Simulation summary

* Ba₂SnP₂F₂ [P-4m2, #115], gap: HSE06, wavelength: 589, thickness: 500: an independent-particle absorption spectrum (r²SCAN, shifted to HSE06's gap) theoretical optical absorption edge minus bandgap 0.10 eV, polarization-dependent absorption edge shift 0.82 eV, linear absorption coefficient at a wavelength of 589 nm 1.38 per μm, theoretical maximum solar cell efficiency for a film 500 nm thick 28.4 %
* KCu₂TaS₄ [P2, #3], gap: own, wavelength: 589, thickness: 500: r²SCAN+rVV10 theoretical optical absorption edge minus bandgap 0.24 eV, theoretical Kane energy EP of the lowest direct interband transition 0.25 eV, polarization-dependent absorption edge shift 0.26 eV, linear absorption coefficient at a wavelength of 589 nm 0.00 per μm, theoretical maximum solar cell efficiency for a film 500 nm thick 12.6 %, optical constant n at 589 nm 2.64
* CsTl(NO₃)₂ [Pmm2, #25], gap: HSE06, wavelength: 589, thickness: 500: an independent-particle absorption spectrum (r²SCAN, shifted to HSE06's gap) theoretical optical absorption edge minus bandgap 0.86 eV, linear absorption coefficient at a wavelength of 589 nm 0.00 per μm, theoretical maximum solar cell efficiency for a film 500 nm thick 0.0 %, Abbe number (νd) 37.9
* Ca2MgGaN3 [Cm], gap: HSE06, wavelength: 589, thickness: 500: an independent-particle absorption spectrum (r²SCAN, shifted to HSE06's gap) theoretical optical absorption edge minus bandgap 0.05 eV, polarization-dependent absorption edge shift 0.42 eV, linear absorption coefficient at a wavelength of 589 nm 1.11 per μm, theoretical maximum solar cell efficiency for a film 500 nm thick 19.5 %, optical constant n at 589 nm 2.55, Δn(589 nm) 0.326
* potassium tritelluride [C2/c, #15], gap: HSE06, wavelength: 589, thickness: 500: an independent-particle absorption spectrum (r²SCAN, shifted to HSE06's gap) theoretical optical absorption edge minus bandgap 0.66 eV, theoretical maximum solar cell efficiency for a film 500 nm thick 15.7 %, Δn(589 nm) 3.408
* cesium tetrachlorogallate [I4₁/a, #88], gap: HSE06, wavelength: 589, thickness: 500: an independent-particle absorption spectrum (r²SCAN+rVV10, shifted to HSE06's gap) theoretical optical absorption edge minus bandgap 0.14 eV, optical constant n at 589 nm 1.64, Δn(589 nm) 0.004
* barium hafnium sulfide [P6₃mc, #186], gap: HSE06, wavelength: 589, thickness: 500: an independent-particle absorption spectrum (r²SCAN, shifted to HSE06's gap) theoretical optical absorption edge minus bandgap 0.15 eV, optical constant n at 589 nm 2.81, Δn(589 nm) 1.145
* CaMgGe [P4/nmm], gap: HSE06, wavelength: 1064, thickness: 500: an independent-particle absorption spectrum (r²SCAN, shifted to HSE06's gap) theoretical optical absorption edge minus bandgap 0.17 eV, polarization-dependent absorption edge shift 0.80 eV
* KVMoO6 [Cc], gap: HSE06, wavelength: 589, thickness: 500: an independent-particle absorption spectrum (r²SCAN, shifted to HSE06's gap) theoretical optical absorption edge minus bandgap 0.05 eV, polarization-dependent absorption edge shift 0.03 eV, linear absorption coefficient at a wavelength of 589 nm 0.00 per μm, theoretical maximum solar cell efficiency for a film 500 nm thick 0.2 %, optical constant n at 589 nm 2.26, Δn(589 nm) 0.228
* brannerite cadmium metavanadate, gap: HSE06, wavelength: 589, thickness: 500: an independent-particle absorption spectrum (r²SCAN, shifted to HSE06's gap) theoretical optical absorption edge minus bandgap 0.08 eV, optical constant n at 589 nm 2.42, Δn(589 nm) 0.271
* LiGeCl₃ [R-3, #148], gap: HSE06, wavelength: 589, thickness: 500: an independent-particle absorption spectrum (r²SCAN, shifted to HSE06's gap) theoretical optical absorption edge minus bandgap 0.31 eV, polarization-dependent absorption edge shift 0.03 eV, linear absorption coefficient at a wavelength of 589 nm 0.00 per μm, theoretical maximum solar cell efficiency for a film 500 nm thick 0.0 %, optical constant n at 589 nm 1.84, Δn(589 nm) 0.029
* RbLi₂Sb [Pmmn, #59], gap: own, wavelength: 589, thickness: 500: r²SCAN theoretical optical absorption edge minus bandgap 0.54 eV, theoretical Kane energy EP of the lowest direct interband transition 0.62 eV, polarization-dependent absorption edge shift 0.36 eV, linear absorption coefficient at a wavelength of 589 nm 2.65 per μm, theoretical maximum solar cell efficiency for a film 500 nm thick 20.5 %
* Tl₂PtBr₄ [I4/mmm, #139], gap: HSE06, wavelength: 589, thickness: 500: an independent-particle absorption spectrum (r²SCAN, shifted to HSE06's gap) theoretical optical absorption edge minus bandgap 1.72 eV, linear absorption coefficient at a wavelength of 589 nm 0.00 per μm, theoretical maximum solar cell efficiency for a film 500 nm thick 1.6 %, optical constant n at 589 nm 2.17, Δn(589 nm) 0.172
* LiPHF₅ [P1, #1], gap: HSE06, wavelength: 157, thickness: 500: an independent-particle absorption spectrum (r²SCAN, shifted to HSE06's gap) theoretical optical absorption edge minus bandgap 0.01 eV, optical constant n at 157 nm 1.49, Δn(157 nm) 0.017
* CsCuTiSe3 [Cmc21], gap: own, wavelength: 589, thickness: 500: r²SCAN+rVV10 theoretical optical absorption edge minus bandgap 0.10 eV, theoretical Kane energy EP of the lowest direct interband transition 0.04 eV, polarization-dependent absorption edge shift 0.54 eV, linear absorption coefficient at a wavelength of 589 nm 37.15 per μm, theoretical maximum solar cell efficiency for a film 500 nm thick 15.1 %, optical constant n at 589 nm 2.74
* LiCa₃NbN₄ [P-1, #2], gap: HSE06, wavelength: 800, thickness: 500: an independent-particle absorption spectrum (r²SCAN, shifted to HSE06's gap) theoretical optical absorption edge minus bandgap 0.18 eV, optical constant n at 800 nm 2.37, Δn(800 nm) 0.128